First-principles data

rev-vdW-DF2//r²SCAN+rVV10 run on fluorinated α-Al2O3 (0001) surface with an F coverage of 10.2 nm⁻², reaction Al(NH2)3* → Al vacancy + Al(NH2)3(g) at a top Al atom (originally bonded to 3 F and 3 O), on a reconstructed surface, cell area 1.37 nm² (remark: not checked against measurements; the surface has many rebuilt forms, and lower ones may exist) finished: ΔE_des of the etch product = 6.02 eV
r²SCAN+rVV10 run on pristine GaN(10-10), surface N atom (bonded to 3 Ga, and to Pt of the adsorbate; level with the adsorbate-free surface's top heavy atom) beside intact adsorbed Pt(MeCp)Me3, adsorption density 1.01 nm⁻² (remark: partly dissociated, with a bond stretched by over 18%; at best metastable, as a reacted form is lower) finished: length of the shortest nitrogen–gallium bond = 1.84 Å, d_max(N–Ga) = 1.94 Å, substrate–adsorbate bond distance d(N–Pt) = 2.39 Å
HSE06 hybrid DFT run on interstitial O near SiO2 on Si-strained Si0.75Ge0.25(001), 0.8 Å from interface 2 inside Si0.75Ge0.25, charge-dependent bonding: 2 Si at 0, 2 Si at -2 (remark: one site in one model; its rebonding leaves an atom further out short of a bond; this method missed its lab check) finished: effective correlation energy U_eff at charge state -1 = -3.92 eV
ωB97M-V/SMD//B3LYP-D4 run on second transition state in the aqueous cleavage of the Si-N bond of Si(OSiH3)3-NHSiH3 (a cluster model of silicon oxynitride) by H2F3⁻, 3 further explicit waters, etchant at 1 mol/L, associative path; at this point: H transfer finished: Wiberg bond order (WBO) of the silicon–nitrogen bond to the leaving group = 0.62, IAO-derived charge of the silicon center = 1.86 e, IAO charge on the leaving N = -1.06 e
binary-encounter-Bethe (BEB) theory on G0W0 levels//ωB97X-D3(BJ) run on gaseous RuOBr4, name: tetrabromooxoruthenium (remark: not checked against measurements) finished: peak electron-impact total ionization cross section (TICS) = 23.5 Å², incident electron energy at maximum ionization cross section = 66 eV
HSE06 hybrid DFT run on amorphous Al2O3 on an amorphous InGaZnO4 substrate, Al atom (bonded to 4 O at 1.74 to 1.85 Å; 3.2 Å from the defect's centre; 1.0 Å into the amorphous Al2O3 from the interface) at an O vacancy with added H (charge +3; 0.4 Å into the amorphous InGaZnO4 from the interface) in a stack (remark: one small model of the interface; includes a wider rearrangement of the stack; an unsure alignment; atoms move off their sites; the passivant doesn't stay bonded at the defect) finished: q_IAO(Al) in the ground state = 1.32 e
HISS + transition-state theory with r²SCAN prefactors run on interstitial H in amorphous SnO2, mean over samples (remark: a learned potential made the glass; the activation energy is too high, to judge by measurements on In-Ga-Zn oxides) finished: log10 defect diffusivity (cm²/s), 100 °C, EF at conduction band minimum, trapping at q = -1 = -19.8, log10 defect diffusivity (cm²/s), 200 °C, EF at conduction band minimum, trapping at q = -1 = -16.0, log10 defect diffusivity (cm²/s), 300 °C, EF at conduction band minimum, trapping at q = -1 = -13.5, log10 defect diffusivity (cm²/s), 400 °C, EF at conduction band minimum, trapping at q = -1 = -11.8
r²SCAN ΔSCF on r²SCAN+rVV10 geometries run on fluorinated (001) surface of monoclinic HfO2 with a bridging F coverage of 7.6 nm⁻², N atom (bonded to 2 C and Si) of intact adsorbed SiMe2(NMe2)2, adsorption density 0.95 nm⁻² (remark: not checked against measurements; one of several forms of this termination; the surface is metastable, as it has a lower form) finished: ΔBE(N 1s) relative to N bonded to 2 C and 1 Si in Me2Si(NMe2)2(g) = 0.46 eV, initial-state N 1s CLS (ref.: N bonded to 2 C and Si in gas-phase BDMADMS) = 1.46 eV, core-hole screening component of the N 1s XPS chemical shift (relative to N with 2 C and one Si as bonded neighbors in SiMe2(NMe2)2 vapor) = -1.00 eV